{"compound": "zirconium monogermanide", "space_group": "Fm-3m", "method": "PBEsol", "bulk resistivity at room temperature [μΩ cm]": 31.1, "measured": "ZrGe (Pnma): resistivity 61.8 μΩ cm (298 K)"}
{"compound": "SrC6", "space_group": "R-3m", "method": "PBEsol", "bulk resistivity at room temperature [μΩ cm]": 14.0}
{"compound": "NbTiMo2", "space_group": "Imm2", "system": "on the lattice of NbWMo2", "method": "r2SCAN", "bulk resistivity at room temperature [μΩ cm]": 15.1}
{"compound": "Ta2V2CN", "space_group": "P-3m1", "method": "PBEsol", "bulk resistivity at room temperature [μΩ cm]": 22.6}
{"compound": "IrNi3", "space_group": "Pm-3m", "method": "r2SCAN", "bulk resistivity at room temperature [μΩ cm]": 7.5}
{"compound": "BaLaCu2As2", "space_group": "P-3m1", "method": "PBEsol", "bulk resistivity at room temperature [μΩ cm]": 75.8}
{"compound": "HfTiB4", "space_group": "P6/mmm", "system": "1 + 1 superlattice", "method": "r2SCAN", "remark": "doubtful: two programs disagree under PBEsol", "bulk resistivity at room temperature [μΩ cm]": 5.9}
{"compound": "Rh3Cu", "space_group": "P4/mmm", "method": "PBEsol", "bulk resistivity at room temperature [μΩ cm]": 6.0}